Simulation summary

amorphous Si43Y26Zr24B7 oxide by r2SCAN+rVV10 (remark: a learned potential made the glass; this method failed its lab check; its conductivities tend to be low) -> thermal conductivity (Allen-Feldman, 100 K) 0.408 W/(m K), thermal conductivity (Allen-Feldman, 150 K) 0.551 W/(m K), thermal conductivity (Allen-Feldman, 200 K) 0.647 W/(m K), thermal conductivity (Allen-Feldman, 250 K) 0.715 W/(m K), thermal conductivity (Allen-Feldman, 400 K) 0.829 W/(m K), thermal conductivity (Allen-Feldman, 500 K) 0.868 W/(m K)
amorphous Al60Zr26Mg14 oxide by r2SCAN+rVV10 (remark: a learned potential made the glass; this method failed its lab check; its conductivities tend to be low) -> thermal conductivity (Allen-Feldman, 100 K) 0.493 W/(m K), thermal conductivity (Allen-Feldman, 150 K) 0.752 W/(m K), thermal conductivity (Allen-Feldman, 200 K) 0.948 W/(m K), thermal conductivity (Allen-Feldman, 250 K) 1.09 W/(m K), thermal conductivity (Allen-Feldman, 400 K) 1.33 W/(m K), thermal conductivity (Allen-Feldman, 500 K) 1.40 W/(m K)